Simulation summary

Formula	Symmetry	System	Theory	Cell parameter a [Å]	c lattice constant [Å]	Average distance from the dopant site to its 3 nearest neighbors [Å]	Relative variation of the volume per atom [%]
TiV3In2C2	P3m1	Zr substituting for Ti, 1 in 4	GGA-PBEsol	3.019	13.72	2.207	1.576